DFT results

Formula	Space group	Theory	Bulk over shear modulus	Longitudinal sound speed [km/s]	Transverse sound speed [km/s]	Mean sound speed [km/s]	Debye temperature [K]	Minimum lattice thermal conductivity [W/(m K)]
aravaipaite (Pb3AlF9·H2O)	P-1	r2SCAN meta-GGA	2.47	3.57	1.83	2.05	260	0.73
orthorhombic Cr2SiO4	Fddd	r²SCAN+U	1.74	6.99	3.99	4.43	593	1.7